Simulation summary

According to a search for surface states (r²SCAN), chalcopyrite AgInS2 (space group I-42d) (remark: may differ on a face or cut of like energy) has a calculated in-gap extent of unoccupied surface states below the bulk CBM of 0.00 eV, a calculated extent of occupied surface states into the band gap of 0.00 eV and a calculated total extent of surface states into the band gap of 0.00 eV.
At the a search for surface states (r²SCAN+rVV10) level, monoclinic Al2Ag2Te3S (space group C2, no. 5) (remark: may differ on a face or cut of like energy) shows a calculated in-gap extent of unoccupied surface states below the bulk CBM of 0.00 eV, a calculated extent of occupied surface states into the band gap of 0.00 eV and a calculated total extent of surface states into the band gap of 0.00 eV.
At the a search for surface states (r²SCAN) level, AgCu2PS4 (space group Pmn21) (remark: may differ on a face or cut of like energy) shows a calculated in-gap extent of unoccupied surface states below the bulk CBM of 0.00 eV, a calculated extent of occupied surface states into the band gap of 0.00 eV and a calculated total extent of surface states into the band gap of 0.00 eV.
At the a search for surface states (r²SCAN) level, 8H-carborundum (space group P63mc, no. 186) shows a calculated in-gap extent of unoccupied surface states below the bulk CBM of 0.72 eV, a calculated extent of occupied surface states into the band gap of 0.48 eV and a calculated total extent of surface states into the band gap of 1.19 eV.
At the a search for surface states (r²SCAN) level, ZnBeGe2N4 (space group I-4) (remark: may differ on a face or cut of like energy) shows a calculated in-gap extent of unoccupied surface states below the bulk CBM of 0.44 eV, a calculated extent of occupied surface states into the band gap of 0.29 eV and a calculated total extent of surface states into the band gap of 0.73 eV.
According to a search for surface states (r²SCAN), chalcopyrite magnesium germanium diarsenide (remark: may differ on a face or cut of like energy) has a calculated in-gap extent of unoccupied surface states below the bulk CBM of 0.34 eV, a calculated extent of occupied surface states into the band gap of 0.00 eV and a calculated total extent of surface states into the band gap of 0.34 eV.
At the a search for surface states (r²SCAN) level, monoclinic ZnCu2SiTe2Se2 (space group C2, no. 5) (remark: may differ on a face or cut of like energy) shows a calculated in-gap extent of unoccupied surface states below the bulk CBM of 0.00 eV, a calculated extent of occupied surface states into the band gap of 0.00 eV and a calculated total extent of surface states into the band gap of 0.00 eV.
At the a search for surface states (r²SCAN) level, Hf3GeO8 (space group I-42m) shows a calculated in-gap extent of unoccupied surface states below the bulk CBM of 0.41 eV, a calculated extent of occupied surface states into the band gap of 0.37 eV and a calculated total extent of surface states into the band gap of 0.77 eV.